At the r2SCAN+SOC level, Ti$_3$Mo$_2$ (0001) (space group R$\bar{3}$m) (18.3 Å film) shows a DOS within ~0.2 eV of E$_F$ of 1.146 states/eV per atom.
At the GGA-PBEsol level, the (001) surface of MgSc3In (space group Cmcm) (7.0 Å film) shows a DOS within ~0.2 eV of E$_F$ of 1.359 states/eV per atom.
According to GGA-PBEsol, a (111)-oriented film of Cu$_3$Sn (about 9 Å thick, with In for the outermost Sn) has a DOS within ~0.2 eV of E$_F$ of 0.384 states/eV per atom.
According to AM05, CoNiCu$_3$ (11$\bar{2}$0) (space group R3m) (5.0 Å film) has a DOS within ~0.2 eV of E$_F$ of 1.001 states/eV per atom, a spin polarization near E$_F$ of -55.38 % and a largest atomic spin magnetic moment of 1.864 Bohr magnetons.
At the HLE17 level, Pd$_5$Ni$_2$ (100) (space group I4/mmm) (6.7 Å film) shows a DOS within ~0.2 eV of E$_F$ of 1.041 states/eV per atom, a spin polarization near E$_F$ of -66.49 % and a largest atomic spin magnetic moment of 0.839 Bohr magnetons.
At the SOGGA level, Ir$_2$CuO$_6$ (100) (space group P4$_2$/mnm) (8.9 Å film) shows a DOS within ~0.2 eV of E$_F$ of 0.649 states/eV per atom.
According to HSE, AgCuAl$_3$ (space group I4mm) has a DOS within ~0.2 eV of E$_F$ of 0.329 states/eV per atom.
According to vdW-DF-C09, Ir$_2$RhCo$_3$ (11$\bar{2}$0) (space group P3m1) (6.6 Å film) has a DOS within ~0.2 eV of E$_F$ of 1.334 states/eV per atom, a spin polarization near E$_F$ of -25.54 % and a largest atomic spin magnetic moment of 1.846 Bohr magnetons.
According to r²SCAN, Ag$_4$CuIn$_3$ (11$\bar{2}$0) (space group P3m1) (6.1 Å film) has a DOS within ~0.2 eV of E$_F$ of 0.377 states/eV per atom.
At the HSE level, Co$_8$Au (001) (space group I4/mmm) (5.3 Å film) (remark: doubtful: the cells may be in different spin or electronic states, so their differences needn't come from the stated change) shows a DOS within ~0.2 eV of E$_F$ of 0.260 states/eV per atom, a spin polarization near E$_F$ of 14.09 % and a largest atomic spin magnetic moment of 2.192 Bohr magnetons.
At the HSE level, TiTaNbIr (110) (space group F$\bar{4}$3m) (8.9 Å film) shows a DOS within ~0.2 eV of E$_F$ of 0.585 states/eV per atom.
According to GGA-PBEsol, Fe$_3$Ni$_4$ (110) (space group Immm) (10.1 Å film) has a DOS within ~0.2 eV of E$_F$ of 0.931 states/eV per atom, a spin polarization near E$_F$ of -61.50 % and a largest atomic spin magnetic moment of 2.824 Bohr magnetons.
At the HSE level, the (0001) surface of V2Ru (space group P-3m1) (13.3 Å film) shows a DOS within ~0.2 eV of E$_F$ of 0.522 states/eV per atom.
At the WC level, MoRu$_2$ (0001) (space group P6$_3$/mmc) (13.0 Å film) shows a DOS within ~0.2 eV of E$_F$ of 0.992 states/eV per atom.
At the GGA-PBEsol level, a (110)-oriented film of CaMgY$_2$ (about 8 Å thick (on the ordered crystal's own axes)) shows a DOS within ~0.2 eV of E$_F$ of 1.534 states/eV per atom.
According to r2SCAN+SOC, the (010) surface of Mg2GaGe (space group P21/m) (6.0 Å film) has a DOS within ~0.2 eV of E$_F$ of 0.295 states/eV per atom.
At the vdW-DF3-opt2 level, WPtAu (100) (space group P4/nmm) (9.7 Å film) shows a DOS within ~0.2 eV of E$_F$ of 0.573 states/eV per atom.
According to vdW-DF3-opt1, Zr$_4$CoGa (101) (space group P4/mcc) (8.3 Å film) has a DOS within ~0.2 eV of E$_F$ of 1.298 states/eV per atom.
At the HSE level, Sc$_4$PdAg$_3$ (space group P4/mmm) shows a DOS within ~0.2 eV of E$_F$ of 0.628 states/eV per atom.
At the GGA-PBEsol level, BaPt$_4$Si$_4$ (100) (space group I4/m) (16.9 Å film) (remark: doubtful) shows a DOS within ~0.2 eV of E$_F$ of 0.321 states/eV per atom.
At the r²SCAN level, the (110) surface of Ta5Mo4 (space group I4/mmm) (13.6 Å film) shows a DOS within ~0.2 eV of E$_F$ of 0.762 states/eV per atom.
At the MS-PBEl level, InSn$_2$Te$_4$ (110) (space group I$\bar{4}$2d) (11.1 Å film) shows a DOS within ~0.2 eV of E$_F$ of 0.156 states/eV per atom.
At the mTASK level, IrCo$_3$Ni$_2$ (space group P3m1) shows a DOS within ~0.2 eV of E$_F$ of 0.699 states/eV per atom, a spin polarization near E$_F$ of -59.07 % and a largest atomic spin magnetic moment of 2.122 Bohr magnetons.
According to HSE, VWMo$_2$Si$_8$ (010) (space group Cmm2) (7.8 Å film) has a DOS within ~0.2 eV of E$_F$ of 0.350 states/eV per atom.